Calculated properties

Task: estimate the DFT-r2SCAN result for the (0 1 0) surface plane of Mg6S5Se [C2/m, no. 12] (16.6 Å film).
Answer: calculated band-gap energy 2.25 eV

Q: What does rev-vdW-DF2 give for Au_{Pd} (next to 1 As) in V2Pd8As [P-1, no. 2] (1 in 24)?
A: The average DOS within approximately ±0.4 eV of the Fermi level is 0.788 states/eV per atom.